{"formula": "ordered MgS0.5Te0.5", "sg": "P3m1", "case": "+2% biaxial strain in (11-20), no Poisson relaxation", "xc": "DFT-PBEsol", "remark": "without LO-TO splitting", "highest-frequency Γ mode without LO–TO splitting [cm^-1]": 325}
{"formula": "InBi", "sg": "F-43m", "case": "+3% biaxial strain in the (110) plane, other dimensions held", "xc": "PET-OMat-S (machine-learned potential)", "strain-induced change in total energy [meV atom⁻¹]": 14.14, "avg. in-plane stress (+ = tension) [GPa]": 1.832}
{"formula": "Zn2SnGeO6", "sg": "R3", "case": "-4.5% biaxial strain in (0001), no Poisson relaxation", "xc": "DFT-PBE", "average nearest-neighbor distance [Å]": 1.906, "min. Zn–1NN distance [Å]": 1.936, "d_max from Zn to its first coordination shell [Å]": 1.953}
{"formula": "Li2AuSb", "sg": "F-43m", "xc": "DFT-r2SCAN", "D(E) averaged from about 0.2 eV below to about 0.2 eV above EF [states/eV per atom]": 0.053}
{"formula": "Nb2TaRe", "sg": "P2/m", "xc": "MACE-MPA-0 (machine-learned potential)", "remark": "without LO-TO splitting", "highest-frequency Γ mode without LO–TO splitting [cm^-1]": 248}
{"formula": "CoAg3Cu2Sn6", "sg": "P-3m1", "case": "+2% [11-20] uniaxial strain", "xc": "r²SCAN+rVV10", "D(E) averaged from about 0.4 eV below to about 0.4 eV above EF [states/eV per atom]": 0.426}
{"formula": "Li4Mn3ZnO8", "sg": "C2/m", "xc": "DFT-r2SCAN", "total magnetic moment per atom [μB per atom]": 0.7}
{"formula": "Ba2CuS3", "sg": "P-6", "xc": "SevenNet-l3i5 (machine-learned potential)", "remark": "without LO-TO splitting", "highest-frequency Γ mode without LO–TO splitting [cm^-1]": 316}